According to r2SCAN+rVV10, an N atom (in C4H14N3Sn; bonded to 2 C and Sn; one of 2 alike) of the adsorbed product of the step O-Sn(NMe2)3* + NH3 → O-Sn(NH2)(NMe2)2* + HNMe2 (earlier: Sn(NMe2)4 binds at O-H and loses NMe2 as HNMe2) on SiO2(101) (α-cristobalite, single SiOH: 4.9 nm⁻²) (adsorption density 0.61 nm⁻²) (remark: the product may have lower forms) has an interatomic distance between bonded N and C atoms of 1.46 Å, an interatomic distance between bonded N and Sn atoms of 2.02 Å and a Δz above the uppermost heavy atom of the adsorbate-free surface of 2.7 Å.

At the r2SCAN meta-GGA level, an O atom (bonded to 1 In, 1 Ga and 1 Zn; 3.36 Å from the defect) at an O vacancy holding one H (charge +1; as H on metal; the missing O was bonded to 3 Ga and 1 Zn; nearest metals Ga at 2.1 Å, Zn at 2.2 Å, Ga at 2.4 Å, Ga at 2.5 Å and Ga at 3.1 Å) in amorphous InGaZnO4 of low density (5.53 g/cm³) (remark: not checked against measurements; a learned potential made the glass; the structure isn't a minimum in HSE06; without the cell's charged background, about 0.2 eV higher per unit of positive charge; with the core hole its sign may differ) shows an O 1s BE shift (initial state only) vs. mean O BE of the defect-free film of 0.19 eV and an O 1s binding energy shift in the initial-state approximation, relative to the same atom without the defect of 0.43 eV.